First-principles data

formula	symmetry	system	method	remark	result
NbRu2Ni	P4/mmm	-	PBEsol	-	average DOS within approximately ±0.4 eV of the Fermi level 0.835 states/eV per atom
MnAu5Zn2	#55	neutral vacant Mn site, 32-atom cell	r2SCAN	-	average DOS within approximately ±0.4 eV of the Fermi level 0.311 states/eV per atom; spin polarization ratio near the Fermi energy -7.41 %; total spin magnetic moment of the cell 13 μB; maximum local spin moment 4.258 μB
ZrGaAl2	#139	-	HSE06	-	average DOS within approximately ±0.4 eV of the Fermi level 0.257 states/eV per atom
W3VS7Te	P3m1	Ga substituting for W (site 1 of 3), 1 in 12	r2SCAN+D3(BJ)	doubtful: it includes the strain energy of another functional's geometry	substitution energy E_sub 4.29 eV
Zn3Ta2O8	C2/c	Ge substituting for Zn (site 1 of 2), 1 in 6	LDA	doubtful: it includes the strain energy of another functional's geometry	substitution energy E_sub 1.89 eV
ZnInPS (11-20) surface	#160	8.0 Å film	PBEsol	-	IP 5.63 eV
AlSb	F-43m	Na substituting for Al, 1 in 16	MACE-MPA-0 (machine-learned potential)	-	substitution energy E_sub 0.69 eV
Ca2Cu3 (10-10) surface	#164	10.6 Å film	vdW-DF-cx	-	computed band-gap energy 0.00 eV
Sc3Bi2Se	#12	S on the Se site, 1 in 6	r2SCAN-L	-	average DOS within approximately ±0.4 eV of the Fermi level 0.475 states/eV per atom
CaPtPdGa2 (100) surface	#129	6.1 Å film	v2-sregTM	-	WF 3.78 eV
YZnGa3 (100) surface	#107	12.5 Å film	LDA	-	WF 4.29 eV
Ba8SnGe3P8	#1	-	r2SCAN	doubtful	hole conductivity effective mass (directional harmonic mean) 1.112 m0